Computed values

| compound | symmetry | case | method | result |
|---|---|---|---|---|
| orthorhombic Sb$_3$AsS$_6$ (0 1 0) | Pmc2$_1$, #26 | S-terminated, with Sb, S, S and Sb beneath, from the bulk band edges | r²SCAN+rVV10 | ionization potential 5.92 eV |
| delafossite YbAgO$_2$ (0001) | - | terminated by a half-occupied layer of Ag, with O beneath | r²SCAN | surface energy 1.19 J/m2 |